Computed values

Calculations on a 2D form of ordered ReS0.5Te1.5 (space group P-1) (1 layer) with r2SCAN+D3(BJ)-ATM yield an enthalpy of formation of -0.23 eV per atom. With PET-MAD-S 1.6 (machine-learned potential), we obtain for rock-salt ScSe (space group Fm-3m) an enthalpy of formation of -1.82 eV per atom. With r2SCAN meta-GGA, we obtain for Fe3Co3Ni4 (space group P3m1) an enthalpy of formation of 0.01 eV per atom. With MACE-MPA-0 (machine-learned potential), we obtain for ScPtPdIn (space group F-43m) an enthalpy of formation of -0.90 eV per atom. With optB88-vdW, we obtain for ordered Hf0.6Zr0.4S0.2Se1.8 (space group Cm) (remark: doubtful: it includes the strain energy of another functional's geometry) an enthalpy of formation of -1.47 eV per atom. With GAM, we obtain for Ta8VCrC8 (space group P4/m) (remark: doubtful: it includes the strain energy of another functional's geometry) an enthalpy of formation of -0.08 eV per atom. Calculations on Rb2TeAt6 (space group I4/m) with MS1 (remark: doubtful: it includes the strain energy of another functional's geometry) yield an enthalpy of formation of -0.97 eV per atom. Calculations on a 2D form of ZrSn2S2Se4 (space group Cm) (1 layer) with r2SCAN+D3(BJ) yield an enthalpy of formation of -0.77 eV per atom. Calculations on Pb4CdTe3S2 (space group Imm2) with r2SCAN meta-GGA yield an enthalpy of formation of -0.50 eV per atom. Calculations on Fe3Pt6MnNi2 (space group C2/m) with DFT (PBEsol) (remark: not the ground state) yield an enthalpy of formation of -0.18 eV per atom. Calculations on Li2AgI3 (space group Cmc2_1) with MACE-MPA-0+D3(BJ) (machine-learned potential) yield an enthalpy of formation of -1.12 eV per atom. Calculations on NaF3 (space group R-3m) with DFT (PBEsol) yield an enthalpy of formation of -1.41 eV per atom. With DFT (PBEsol), we obtain for Ir4Sb3AsS4 (space group R3) an enthalpy of formation of -0.56 eV per atom. With r2SCAN meta-GGA, we obtain for Fe5Ag3PtNi (space group Pmm2) (remark: doubtful: it includes the strain energy of another functional's geometry) an enthalpy of formation of 0.18 eV per atom. Calculations on CdTiTeO6 (space group P312) with r2SCAN+D3(BJ)-ATM yield an enthalpy of formation of -1.94 eV per atom. Calculations on La2CuSi2 (space group C2/m) with PET-OMAD-S (machine-learned potential) yield an enthalpy of formation of -0.70 eV per atom.